Computed values

- a-HfO₂ carrying 6.7 OH nm⁻², 0.8 nm⁻² of which were then replaced by Br, recoil ejection of HfBr from the surface, whole HfBr group kicked along the outward surface normal, 6 Hf–O bonds to the surface, group's Hf atom 2.37 Å below the topmost atom, 1.19 nm² cell, 0 K: r²SCAN molecular dynamics (remark: not checked against measurements; it probably comes clear as an ion, and the cost of making it neutral is counted; may be off, as the trajectory didn't conserve energy well; a learned potential made the glass) outward kinetic energy left to the HfBr(OH)4 once it has escaped (estimated after a recoil of 15.79 eV) 0.70 eV